Simulation summary

DFT (PBEsol) predicts that SnGeS4 (P-42c) has a minimum optical phonon frequency ω_min at the Γ point (imaginary modes negative) of 71.16 cm⁻¹. r²SCAN+D3(BJ) gives C6H3Cl2NO2 (P21/m) (at 2 GPa) (remark: doubtful: two programs disagree under rVV10) a harmonic average of the effective mass of holes over crystal directions of 3.668 m_e. optPBE-vdW gives SnTaZrSe6 (Cm) a cell volume per atom of 26.4 A^3/atom. DFT (PBEsol) gives Zn2MgO3 (P3m1) (-1.2% uniaxial strain along [11-20]) (remark: doubtful) a static dielectric constant κ of 8.5. DFT (PBEsol) predicts that Ag2Te2S (C2/m) (+3% uniaxial strain along [010], other dimensions held) has a N(E) within ~0.2 eV of E_F of 0.452 states/eV per atom, an E_strain of 4.579 meV atom⁻¹ and a uniaxial stress (tension positive) of 1.821 GPa. r2SCAN meta-GGA predicts that Ga2Ni12MoTa (I4/mmm) has a formation energy of -0.25 eV atom⁻¹. PET-OMat-S (machine-learned potential) gives In2CaTe4 (I422) an elastic constant C44 of 14.20 GPa and a ν_VRH of 0.339. r2SCAN meta-GGA predicts that BeLiNaGeSe4 (I-4) has a cell volume per atom of 23.1 A^3/atom. HSE06 hybrid DFT predicts that Li2SnF6 (P321) (-1% biaxial strain in the (10-10) plane) (remark: doubtful: the cell isn't fully relaxed) has a cell volume per atom of 11.5 A^3/atom. DFT-LDA gives SnGe8Si3 (P3m1) (remark: doubtful: it includes the strain energy of another functional's geometry) a formation energy of 0.06 eV atom⁻¹. LAK gives CaSb (P63/mmc) (+3% biaxial strain in the (0001) plane) (remark: doubtful: the k-mesh, or the interpolation on it, may be too coarse) a cell volume per atom of 35.1 A^3/atom. DFT (PBEsol) predicts that IrBa3O6 (C2/m) (+1.2% biaxial strain in the (010) plane) has a computed band gap E_g of 0.00 eV. HSE06 hybrid DFT gives WTa2SiC4 (P3m1) a computed band gap E_g of 0.00 eV. DFT (PBEsol) predicts that Cr4Mo2V3 (P-3m1) (at 10 GPa) has a computed band gap E_g of 0.00 eV. r2SCAN meta-GGA gives Zn2Cu2Mg3P4 (P-3m1) a N(E) within ~0.4 eV of E_F of 0.049 states/eV per atom. PET-MAD-S 1.6 (machine-learned potential) predicts that SnNb3C (Cmcm) has a minimum optical phonon frequency ω_min at the Γ point (imaginary modes negative) of 100.1 cm⁻¹. HSE06 hybrid DFT predicts that Hf2CSb (P63/mmc) has a formation energy of -0.85 eV atom⁻¹. BEEF-vdW gives Ga3Cd (Cmmm) (remark: doubtful) a mean Fermi speed of 11.08 10⁵ m/s. r²SCAN+rVV10 predicts that NbTaPtTe6 (Cm) (-3% biaxial strain in the (001) plane) has a longest Te bond length in the first coordination shell of 2.961 angstrom and a lattice strain perpendicular to the (001) planes of 1.282 %. SOGGA predicts that CoFeMn2C4 (I-4) (-3.6% uniaxial strain along [001], other dimensions held) has a N(E) within ~0.2 eV of E_F of 0.437 states/eV per atom, a DOS spin polarization near E_F of -89.40 % and a maximum atom-resolved spin moment of 0.669 μB. DFT (PBEsol) gives PdIn2 (I4/mcm) a cell volume per atom of 20.0 A^3/atom. HSE06 hybrid DFT gives LaWO4 (Cmmm) a minimum optical phonon frequency ω_min at the Γ point (imaginary modes negative) of -83.13 cm⁻¹. r2SCAN meta-GGA predicts that Ag4AuSc5 (P4/mmm) has a cell volume per atom of 19.8 A^3/atom. HSE06 hybrid DFT predicts that Hf3TiP4 (P-3m1) (remark: doubtful: it includes the strain energy of another functional's geometry) has a ΔE vs. P3m1 order of 2.219 meV atom⁻¹. GW (G0W0 from r²SCAN) gives scandium(III) oxide (Sc2O3) (Pbca) a computed band gap E_g of 6.24 eV. Measurements on Sc2O3 (cubic, Ia-3) find a band gap of 6.0 eV. optB88-vdW gives Zr3TiSe6Te2 (P3m1) (at 4.5 GPa) a N(E) within ~0.4 eV of E_F of 0.308 states/eV per atom. DFT (PBEsol) predicts that CdCuGe2As4 (I-4) (+1.2% biaxial strain in the (001) plane) has a cell volume per atom of 23.2 A^3/atom. PET-OMat-S (machine-learned potential) gives Sn2InNi4Sb (Pmm2) an incompressibility of 105 GPa. BEEF-vdW gives HfIn2Br2I4 (C2/m) (+3% biaxial strain in the (100) plane) a computed band gap E_g of 2.15 eV. rev-vdW-DF2 predicts that In2ScBN4 (R3m) has an effective mass of electrons of 0.13 m_e. optB88-vdW predicts that Nb8Re (I4/mmm) (at 16 GPa) has a computed band gap E_g of 0.00 eV. HSE06 hybrid DFT gives ZnNa2SiSe4 (I-42m) (on the lattice of Na2CdSiSe4) a ⟨d_NN⟩ of 2.483 angstrom and an average nearest-neighbor distance at the 4-coordinate Zn site of 2.589 angstrom.